DFT results

Formula	Space group	System	Theory	Remark	Conduction band minimum below the vacuum level [eV]
GeSi2	P21/m	(010) facet, H-passivated thin film, t = 7.8 Å	r2SCAN	-	3.3
PbSnSSe	Pm	isolated sheet, 2-layer stack	HISS	doubtful	5.1
avogadrite (KBF4)	-	(001) facet, 10.5-Å-thick slab	HSE06	-	0.9
ordered GeS0.5Se0.5	Pmc21	isolated sheet, 2-layer stack	rev-vdW-DF2	doubtful	3.8
CdSnO3	P21/m	(010) facet, 11.4-Å-thick slab	SCAN	-	4.9
HfVO4	C2/m	(100) surface, 6.0 Å film	r2SCAN	-	4.4
Al2Te5	C2/m	isolated sheet, 1-layer	vdW-DF3-opt1	-	3.8
HfV2O6	C2/m	(110) surface, 9.7 Å film	HISS	-	3.6
ordered K0.5Na0.5GeAs	P3m1	(11-20) facet, 7.6-Å-thick slab	LAK	-	2.5
Pb2SnS3	Immm	(100) facet, 8.3-Å-thick slab	TASK	-	2.5
ordered LaNiAs0.5P0.5	P-6m2	(11-20) facet, 6.1-Å-thick slab	r2SCAN	-	3.1
HgSe	Pmmn	(100) facet, 4.3-Å-thick slab	LDA	-	4.3
ordered Ga0.2Al0.8N	I-4	(100) facet, 13.9-Å-thick slab	r2SCAN	-	4.7
AgHgSI	P212121	(010) facet, 11.3-Å-thick slab	HSEsol	-	3.9
BaMgAsF	-	(100) surface slab, thickness t ≈ 11 Å (ordered-cell indices), P substitution at the outermost As sites	HLE16	-	2.2
BaNiF6	R-3m	(11-20) facet, 11.0-Å-thick slab	r²SCAN+rVV10	-	7.1
Na2HfI6	R-3	isolated sheet, 1-layer	r²SCAN+D3(BJ)	-	4.0
RbNa2SbO4	I-42m	(100) facet, 11.9-Å-thick slab	r²SCAN+D3(BJ)-ATM	-	3.6
In2B2PAs3	Cm	(010) facet, 5.6-Å-thick slab	PBEsol	-	4.9
Rb3CrH6	Fm-3m	(110) surface, 6.2 Å film	PBEsol	-	1.3
AsO2	-	point defect P_O (site 1 of 3) in a sheet, 1/16 substitution	HSE06	doubtful	5.8
PbAt2	P63mc	isolated sheet, 2-layer stack	SCAN	-	3.9
ZnBi2F12	-	point defect O_F (site 2 of 6) in a sheet, dopant: O, 2.78%	LDA	-	9.4
BaAgSF	P4/nmm	(100) facet, 8.4-Å-thick slab	PBEsol	-	2.5